DFT results

We ran CAM-B3LYP on Hg3CdSe4 (R3m) (on the lattice of Hg3ZnSe4) and found that its computed Eg^dir is 2.415 eV.
When trigonal Al3PSb2 (No. 156) (at the lattice parameters of Ga3PSb2) is calculated with HSE06, the computed Eg^dir is 1.018 eV.